Calculated properties

## 4H-CSi, Ti_{Si}–v_{C} complex, 4H polytype, charge -1, spin 1/2, on the hexagonal site of C and the quasi-cubic site of Si, about Cs symmetry, nucleus: C with 4 Si at 1.88 to 1.90 Å, 6.33 Å from the atom with the most spin, mean of 2 alike
r²SCAN on HSE06 geometries results
remark: in a test radical the isotropic part was over 25% off the all-electron value
isotropic ¹³C hyperfine coupling a: 7.58 MHz
axial ¹³C hyperfine coupling b (A∥ = a + 2b): 0.90 MHz